Calculated properties

[DFT-r2SCAN] BaF2 (P63/mmc): energy relative to the fluorite structure = 95.45 meV/atom